Computed values

When Y3Pd3Cu2 [Cmcm] is calculated with DFT-r2SCAN, the electric field gradient (EFG) Vzz at copper nuclei is 4.69 ×10²¹ V/m², the asymmetry parameter of the electric field gradient at Cu is 0.62, the magnitude of the Cu quadrupole coupling constant is 25.0 MHz and the highest zero-field quadrupole resonance frequency of the Cu nuclei is 13.3 MHz.
When Ta3GaN [Cmcm, orthorhombic] is calculated with DFT-r2SCAN, the density of states at the Fermi level with spin-orbit coupling is 0.38 per eV per atom.